First-principles data

With DFT-PBEsol, we obtain for Co2YGe2 (100) (space group P4/nmm) (6.0 Å slab) an electronic density of states near the Fermi level (within about 0.2 eV) of 0.725 states/eV per atom.

With hybrid DFT (HSE06), we obtain for the (11-20) surface of Ga3Al2P4Sb (space group R3m) (5.9 Å film) an E_surf of 0.79 J/m^2.

Calculations on the (110) surface of MgGa5 (space group C2/m) (3.7 Å film) with DFT (r2SCAN) yield an electronic density of states near the Fermi level (within about 0.2 eV) of 0.431 states/eV per atom.

Calculations on Co7Ge (space group Pmm2) with DFT (r2SCAN) yield a unit cell dimension a of 4.071 angstrom, a b lattice parameter of 4.977 angstrom and a unit-cell parameter c of 4.350 angstrom.

Calculations on a (11-20) film of KZrTe2 (about 8 Å thick (on the ordered crystal's own axes), with Rb for the outermost K) with DFT (r2SCAN) yield an electronic density of states near the Fermi level (within about 0.2 eV) of 0.547 states/eV per atom.

Calculations on Zn3CuSc3Si2 (space group P-62m) with MS2 yield a computed E_gap of 0.00 eV.

Calculations on CoZr4 (110) (space group Ibam) (10.9 Å slab) with EAM (force field) yield an E_surf of 1.53 J/m^2.

Calculations on Ga3B2NP4 (11-20) (space group R3m) (5.2 Å slab) with HISS+SOC yield an ionization potential (IP) of 5.95 eV.